- an O vacancy holding one H in amorphous InGaZnO4 of low density (4.75 g/cm³): HSE06 (remark: a learned potential made the glass; not checked against measurements) site-to-site standard deviation of the H incorporation energy into the vacancy from H2 gas, per H, q = 0 (empty) and q = +1 (filled), EF at the CBM 0.47 eV, site-to-site standard deviation of the H incorporation energy into the vacancy from H2 gas, per H, q = +2 (empty) and q = +1 (filled), EF at the CBM 0.44 eV